Within r2SCAN, a regular C-C bond with added H and OH near the interface of SiO2 on the polar faces of 4H-SiC (model 4) (1.1 Å deep in 4H-SiC, interface 1, Si-face (0001) 4H-SiC/SiO₂) (remark: one site in one model; the defect moves or rebonds away from this site; a lower structure may be missing; a nearby site is lower; a lower state of another sort isn't counted; not checked against measurements) is found to have a binding energy (positive if bound) relative to a free H atom and a free OH radical (charge +2 before and after) of 5.01 eV.